First-principles data

PBEsol predicts that CrB-type CaSi has a longest Ca–X distance (X = first-shell neighbor) of 3.863 Å.